Computed values

DFT-r2SCAN run on Ba18NiHf8O36 [I4/mmm], element: O finished: energy to create one oxygen vacancy on a crystal facet = 1.61 eV
DD-RSH-CAM with spin-orbit coupling run on RbSrCl3 [R-3] finished: calculated electronic band gap = 9.18 eV
DFT-r2SCAN run on rhombohedral CaPbScTaO6 [#146] finished: shear modulus μ = 74 GPa, modulus of elasticity = 190 GPa
PBE0 run on Ba23Sr6CuO30 [P1] finished: calculated electronic band gap = 3.50 eV
PET-MAD corrected by r²SCAN, by classical dynamics run on NaCl-type strontium oxide, element: O, temperature: 1200, vacancies: 2 (remark: an upper limit) finished: log₁₀ Dtr of O (or upper bound) at 1200 K for a vacancy fraction of 2% on its sublattice (classical MD, DFT-corrected potential) = -8.42 cm²/s, logarithm of the oxygen ion conductivity (or its upper limit) at 1200 K with 2% vacancies on the oxygen sublattice = -3.19 log₁₀ of S/cm
DFT-r2SCAN run on rhombohedral In2Ti8N9 [#166], neutral In vacancy (V_In) finished: M_tot(with vacancy) − M_tot(pristine) = 0.00 μB
HSE06 (on a learned potential's structures, which DFT didn't relax again where its forces were small, with any size correction from that potential's own relaxations, and in HSE06's lattice) run on AlCrO3 [R3c], ion: O, by: vacancy, directions: 1 (remark: here with no correction for the supercell's size) finished: V_O hopping barrier E_mig for the easiest percolating pathway at the HSE06 level = 1.27 eV
DFT-r2SCAN run on Ti3WC4 [Pm-3m] finished: calculated electronic band gap = 0.00 eV
DFT-HSE06 run on tetragonal KSr2Mg2S2F5 [#139] finished: calculated direct band gap = 4.02 eV
DFT-r2SCAN run on tetragonal CaFe4Si2 [#136] finished: E_f = -0.19 eV atom⁻¹
DFT-r2SCAN run on Nb2SnB3 [Cmmm] finished: density = 7.24 g/cm³, energy relative to competing phases = 110 meV atom⁻¹, cohesion energy = 6.36 eV atom⁻¹, D(EF) = 0.27 per eV per atom
DFT-r2SCAN run on Sr8Sn2Se3S [C2/m] finished: density = 4.02 g/cm³, energy relative to competing phases = 102 meV atom⁻¹, cohesion energy = 3.83 eV atom⁻¹
r²SCAN+U, with Gd³⁺ and U = 5 eV run on GdMgBO4 [Pnma], U: 5, valence: 3 finished: position of the highest occupied 4f level (r2SCAN+U) = -5.0 eV, bottom of the unoccupied 4f states (r2SCAN+U) = 6.7 eV
DFT (LDA) run on orthorhombic InGaO3 [#62] finished: E_f = -1.99 eV atom⁻¹
DFT-r2SCAN run on monoclinic Ni2Pt [#15] finished: atomic volume = 12.3 A^3/atom
DFT-HSE06 run on vaterite lutetium borate [#15] finished: calculated electronic band gap = 7.38 eV